Simulation summary

| Compound | Space group | System | Method | Remark | Result |
|---|---|---|---|---|---|
| ordered Sc1.5In0.5N | No. 194 | - | the RPA on formation and cohesion (on r²SCAN's orbitals) | from fcc In | formation energy in the random phase approximation -1.54 eV atom⁻¹ |
| Cu16Cd7ZnSi8S32 | Cm | gap: HSE06, wavelength: 589, thickness: 500 | r²SCAN with independent particles and HSE06's gap, at long wavelengths | - | n(0) (IPA) 2.46; long-wavelength birefringence in the independent-particle approximation 0.051 |
| Sr-Cu-Ga compound SrCu2Ga | No. 166 | - | r2SCAN meta-GGA | - | net magnetic moment μ 0.00 μB per atom |
| (130) LaGeBi surface | No. 63 | - | r2SCAN meta-GGA | on (130), with the saddle 0.03 eV below the gas | E_a(H2(g) dissociative adsorption, r2SCAN) 0 eV |
| magnesium aluminum hydride (MgAlH5) | No. 20 | - | HSE06 hybrid DFT | - | computed VBM–CBM gap 4.38 eV |
| Nd-Au-Al compound NdAu2Al2 | No. 129 | (100) surface plane | r2SCAN meta-GGA | - | surface energy 1.35 J/m^2 |
| ruthenium silicide (Ru4Si3) | No. 62 | - | r2SCAN meta-GGA | - | heat of formation -0.55 eV atom⁻¹ |
| radium titanium tantalum oxide (Ra2Ti3Ta4O18) | No. 14 | - | r2SCAN meta-GGA | - | computed VBM–CBM gap 3.38 eV |